When a complex of an oxygen vacancy defect and a calcium-for-hafnium substitution (Vac_O–Ca_Hf) in monoclinic HfO₂ in P2₁/c (O site type: 3 × Hf at mean 2.08 Å, spin polarization 0 μB at q = +2 and 1 μB at q = +1, metastable minimum used for q = +2) is calculated with DD-r2SCAN (remark: may be a broken-symmetry spin state; one charge is never the lowest (negative U); from an extrapolated curve; such values missed their lab check), the structural relaxation energy of the q = +2 state from the atomic positions of the q = +1 state is 1.24 eV and the Huang–Rhys factor for lattice relaxation after the charge-state change +1 → +2, evaluated in charge state +2 is 40.